DFT results

In₆Cu₃TlSiTe₁₃ (R3, No. 146) was studied in r²SCAN+rVV10, where its enthalpy of formation equals -0.31 eV/atom.

Cd₃Ca₂Sr₄Sb₆ (Pm, No. 6) was studied in HSE, where its calculated band gap equals 0.41 eV.

SnHfGeS₄ (Pnma, No. 62) was studied in r²SCAN+rVV10, where its compression modulus equals 34 GPa.

Within r²SCAN, Sn₂Mn₃Li₃ (P3̄m1, No. 164) is found to have a compression modulus of 47 GPa.

Within r²SCAN, W₉C₄ (R32, No. 155) is found to have a G of 177 GPa and a modulus of elasticity of 454 GPa.

ZrOsSb (F-43m) was studied in r²SCAN, where its calculated band gap equals 0.00 eV.

ThAsH (P6̄m2, No. 187) was studied in r²SCAN, where its enthalpy of formation equals -1.26 eV/atom.

Within HSE, SiAs2O7 (P63/m) is found to have a calculated band gap of 5.54 eV.

Experiment gives SrO2 (I4/mmm) a density of 4.78 g/cm³. Within r²SCAN, strontium peroxide (I4/mmm, No. 139) is found to have a ρ of 4.75 g/cm³, a ΔE vs. competing phases of 9 meV/atom and an energy of cohesion of 4.58 eV/atom.

Mo₆TiS₈ (P1, No. 1) was studied in r²SCAN, where its G equals 44 GPa and its modulus of elasticity equals 115 GPa.

Within r²SCAN, Ta₂BiLaCa₄O₁₂ (R3, No. 146) is found to have a ρ of 6.30 g/cm³, a ΔE vs. competing phases of 40 meV/atom and an energy of cohesion of 6.33 eV/atom.

The (103) face of Ga₈Cu₂Ca (I4/mmm, No. 139) was studied in r²SCAN, where its surface energy σ equals 0.91 J m⁻².

Within r²SCAN, Tb₅O₄F₇ (Aem2, No. 39) is found to have a V/N of 13.2 Å³/atom.

Within HSE, VO (P63/mmc) is found to have a calculated band gap of 3.35 eV.

ZrMgLa₂S₆ (P2₁/c, No. 14) was studied in HSE, where its calculated direct gap Eg^dir equals 2.74 eV.

Within r²SCAN, Al₄CdAs₄S (R3m, No. 160) is found to have a V/N of 23.2 Å³/atom.